Simulation summary

r2SCAN+SOC gives the (010) Ti2TaMo6 surface in C2/m, No. 12 (film 19.8 angstroms in thickness) (remark: doubtful: it includes the strain energy of another functional's geometry) a surface energy of 2.88 J/m^2.